Calculated properties

formula & symmetry & system & theory & density of electronic states g(E) within roughly 0.4 eV on either side of the Fermi level [states/eV per atom] \\
\hline
C49 titanium disilicide & Cmcm, #63 & Ga(Si) defect (12-fold site), 25% Ga & DFT (PBEsol) & 0.333 \\